DFT results

BaNi2Ge2 (#63) by r2SCAN => states at the Fermi level 0.32 per eV per atom
MnPt3Zn (#15) by r2SCAN => states at the Fermi level 0.46 per eV per atom
LaY2Sb3 (P-3m1) by r2SCAN+rVV10 => states at the Fermi level 0.11 per eV per atom
Ti2MoRu (#123) by r2SCAN => states at the Fermi level 0.73 per eV per atom